Computed values

Task: estimate the harmonic transition-state theory on r2SCAN+rVV10//rev-vdW-DF2 result for the reaction Ru(C6H6)(tmm)* → Ru(CH2C(CH)CH2)(C6H6)* + H* on Ru(0001) precovered with 10.1 H per nm² (1.59 nm² cell, tmm: trimethylenemethane) (remark: the same calculation in rev-vdW-DF2 missed its lab check on clean surfaces' barriers; the search may have missed a lower arrangement of the layer; any barrier to entering the layer is left out; may be too fast, as any rise to the separated fragments isn't counted).
Answer: log10 of the reactive sticking coefficient at 300 °C, neglecting site blocking by the layer 0.0

Q: What does harmonic transition-state theory on optB88-vdW//rev-vdW-DF2 give for the reaction Mo(PF3)6* → Mo(PF3)5* + PF3* on Mo(110) precovered with 3.4 I per nm² (1.75 nm² cell) (remark: the same calculation in rev-vdW-DF2 missed its lab check on clean surfaces' barriers; the barrier may be too high, as the path starts above the reactants' lowest state; only an estimate, as no saddle converged)?
A: The log10 of the reactive sticking coefficient at 300 °C, neglecting site blocking by the layer is -10.1.